{"compound": "Pd3In2PCl", "space_group": "R3m", "system": "at a pressure of 2.5 GPa", "method": "PBEsol", "change in volume [%]": -2.771}
{"compound": "Pb2HfSnO6", "space_group": "P4/mmm", "system": "at a pressure of 16 GPa", "method": "PBEsol", "change in volume [%]": -7.473}
{"compound": "ordered In0.25Ga0.75Se0.5S0.5", "space_group": "P3m1", "system": "at a pressure of 1.5 GPa", "method": "PBE+D3(BJ)", "change in volume [%]": -4.157}
{"compound": "hcp Y", "system": "at a pressure of 4.5 GPa", "method": "PBEsol", "change in volume [%]": -9.068}
{"compound": "TaCrAlC", "space_group": "P-3m1", "system": "at 10 GPa", "method": "r2SCAN", "change in volume [%]": -4.332}
{"compound": "ordered CdS0.6Se0.4", "space_group": "R3m", "system": "at a pressure of 2 GPa", "method": "PBEsol", "change in volume [%]": -3.161}
{"compound": "SrAl2HfO6", "space_group": "R32", "system": "at a pressure of 1.5 GPa", "method": "PBEsol", "change in volume [%]": -0.791}
{"compound": "Ti2AlC MAX phase", "space_group": "P6_3/mmc", "system": "at a pressure of 9 GPa", "method": "PBE", "change in volume [%]": -5.632}
{"compound": "Mo2WO9", "space_group": "P-3m1", "system": "at a pressure of 5 GPa", "method": "PBEsol", "change in volume [%]": -2.029}
{"compound": "InGa3Te2Se2", "space_group": "P3m1", "system": "at 2 GPa", "method": "PBE+D3(BJ)", "change in volume [%]": -5.707}
{"compound": "ordered Si0.5Ge0.5", "space_group": "P3m1", "system": "at a pressure of 2 GPa", "method": "PBEsol", "change in volume [%]": -2.285}
{"compound": "Na2La2Ti3O10", "space_group": "I4/mmm", "system": "at 8 GPa", "method": "PBEsol", "change in volume [%]": -5.285}
{"compound": "Pd4Au3Ag2In3", "space_group": "P-3m1", "system": "at a pressure of 9 GPa", "method": "r2SCAN", "change in volume [%]": -5.580}
{"compound": "ordered Au3Ga0.5Al0.5H6", "space_group": "R-3m", "system": "at a pressure of 1 GPa", "method": "rev-vdW-DF2", "change in volume [%]": -6.764}
{"compound": "ZrMo3N4", "space_group": "P-3m1", "system": "at 12 GPa", "method": "r2SCAN", "change in volume [%]": -3.386}
{"compound": "HfTi6C7", "space_group": "R-3m", "system": "at a pressure of 8 GPa", "method": "PBE", "change in volume [%]": -3.020}
{"compound": "La3Ag", "space_group": "P63/mmc", "system": "at 2 GPa", "method": "PBEsol", "change in volume [%]": -4.172}
{"compound": "hexagonal WO3", "space_group": "P6/mmm", "system": "at a pressure of 10 GPa", "method": "PBE", "change in volume [%]": -5.115}
{"compound": "SnReS3Se", "space_group": "P3m1", "system": "at 0.5 GPa", "method": "rVV10", "change in volume [%]": -1.383}
{"compound": "ordered Sn0.125Ge0.125Si0.75", "space_group": "P-42m", "system": "at a pressure of 0.5 GPa", "method": "PBE", "change in volume [%]": -0.652}
{"compound": "ZnSiN2", "space_group": "P-6m2", "system": "at a pressure of 2 GPa", "method": "rev-vdW-DF2", "change in volume [%]": -2.808}
{"compound": "Ti5Te4", "space_group": "I4/m", "system": "at a pressure of 8 GPa", "method": "PBE", "change in volume [%]": -8.812}
{"compound": "ordered Hf0.75Ti0.25O2", "space_group": "P-4m2", "system": "at a pressure of 16 GPa", "method": "PBE", "change in volume [%]": -7.489}
{"compound": "As3Se2S", "space_group": "P-3m1", "system": "at a pressure of 15 GPa", "method": "PBEsol", "change in volume [%]": -15.03}